We ran r²SCAN+rVV10 on Mo2MnIr9 (R-3m) and found that its magnetization M is 0.27 Bohr magnetons per atom. We ran r²SCAN+D4 on Nb2WO5I6 (C2) and found that its magnetization M is 0.00 Bohr magnetons per atom. We ran r²SCAN on SiO (I4/mcm) and found that its magnetization M is 0.00 Bohr magnetons per atom. We ran r²SCAN on LiBe4H4(BH4)5 (P-4) and found that its magnetization M is 0.00 Bohr magnetons per atom. We ran rev-vdW-DF2 on PdGeS3 (Pbam) and found that its magnetization M is 0.00 Bohr magnetons per atom. When InGa3N4 (Pmc21) is calculated with r²SCANh, the magnetization M is 0.00 Bohr magnetons per atom. We ran r²SCAN on Tl4O(CO3) (C2/m) and found that its magnetization M is 0.00 Bohr magnetons per atom. When Ba2HfO4 (I4/mmm) is calculated with r²SCAN, the magnetization M is 0.00 Bohr magnetons per atom. We ran r²SCAN+rVV10 on SiP2N4S (Pnma) and found that its magnetization M is 0.00 Bohr magnetons per atom. We ran r²SCAN on Co6B (P4/nbm) and found that its magnetization M is 1.43 Bohr magnetons per atom. When Co2MnO3 (Imm2) is calculated with r²SCAN+U, the magnetization M is 0.17 Bohr magnetons per atom. When GeRu2O5 (P21) is calculated with r²SCAN, the magnetization M is 0.03 Bohr magnetons per atom. When Mg3Cd2O5 (P4/nmm) is calculated with r²SCAN, the magnetization M is 0.00 Bohr magnetons per atom. When Zr2Mo2Si (P4/nmm) is calculated with r²SCAN, the magnetization M is 0.00 Bohr magnetons per atom. We ran r²SCAN on W4B (Cmcm) and found that its magnetization M is 0.00 Bohr magnetons per atom. When Ga3Te2 (C2/m) is calculated with r²SCAN+rVV10, the magnetization M is 0.00 Bohr magnetons per atom.